{"formula": "ScBr2I", "sg": "C2/m", "case": "+2.4% biaxial strain in the (001) plane", "xc": "r2SCAN+D3(BJ)", "remark": "doubtful", "average electron effective mass [m_e]": 1.48}
{"formula": "La2NiHgO6", "sg": "R-3", "xc": "r2SCAN meta-GGA", "average electron effective mass [m_e]": 2.04}
{"formula": "B-Ta2O5", "sg": "C2/c", "xc": "HSE06 hybrid DFT", "remark": "doubtful", "average electron effective mass [m_e]": 1.93}
{"formula": "Pb5STe4", "sg": "R-3m", "xc": "MS2", "remark": "doubtful", "average electron effective mass [m_e]": 0.13}
{"formula": "MgCdZnSnS4", "sg": "I-4", "xc": "DFT-LDA", "average electron effective mass [m_e]": 0.54}
{"formula": "MgGeO3", "sg": "P21/m", "case": "at 2 GPa", "xc": "OFR2", "average electron effective mass [m_e]": 0.37}
{"formula": "Ba2ZnO3", "sg": "Immm", "xc": "HSE06 hybrid DFT", "average electron effective mass [m_e]": 0.61}
{"formula": "Na2Ge2Se5", "sg": "P21/c", "xc": "r2SCAN+rVV10", "average electron effective mass [m_e]": 0.34}